DFT results

KPtO6I (P312) was studied in PBEsol, where its m$_e$* equals 1.23 mₑ.
TaNbSbO$_7$F (Amm2) was studied in HSE06, where its m$_e$* equals 0.34 mₑ.